First-principles data

Calculations on MgAl2Se2S2 (P2) with DFT-LDA yield an enthalpy of formation of -1.1 eV/atom. With DFT-LDA, we obtain for NaSnP (R3m) an enthalpy of formation of -0.3 eV/atom. Calculations on LiSnP (P63mc) with GGA-PBEsol yield an enthalpy of formation of -0.2 eV/atom. Calculations on Sc3GeSe2 (Immm) with HSE yield an enthalpy of formation of -1.6 eV/atom. Calculations on Li2CdGeSe4 (I-42m) with PET-OMat-S (machine-learned potential) yield an enthalpy of formation of -0.6 eV/atom. Calculations on In4P3Sb (P-43m) with PET-OMat-S+D3(BJ) (machine-learned potential) yield an enthalpy of formation of -0.1 eV/atom. Calculations on Ti2TaRe3 (P3m1) with optB88-vdW (remark: doubtful: it includes the strain energy of another functional's geometry) yield an enthalpy of formation of -0.3 eV/atom. With r²SCAN, we obtain for Ca3SeSi3 (Cmmm) an enthalpy of formation of -0.5 eV/atom. With HSE, we obtain for LaPtGe3 (I4mm) (remark: doubtful: it includes the strain energy of another functional's geometry) an enthalpy of formation of -0.9 eV/atom. Calculations on PdPt3S8 (P-3m1) with DFT-LDA (remark: doubtful: it includes the strain energy of another functional's geometry) yield an enthalpy of formation of -0.5 eV/atom. Calculations on MgCd3SeTe3 (P3m1) with rMS-RPBEl yield an enthalpy of formation of -0.6 eV/atom. Calculations on Hg2MgTe3 (Imm2) with GGA-PBEsol yield an enthalpy of formation of -0.4 eV/atom.